DFT results

B2 ScAg (Pm3̄m, cubic) / DFT (r2SCAN) / shear elastic modulus: 34 GPa / elastic modulus (E): 90 GPa
Al1 Cd1 Cu1 Te3 (Cm, monoclinic) / r2SCAN+rVV10 / shear elastic modulus: 21 GPa / elastic modulus (E): 56 GPa
Al2 Cu9 Y3 (Immm, orthorhombic) / r2SCAN+rVV10 / shear elastic modulus: 40 GPa / elastic modulus (E): 107 GPa
Al35SiAs36 (P-3m1) / DFT (r2SCAN) / shear elastic modulus: 44 GPa / elastic modulus (E): 115 GPa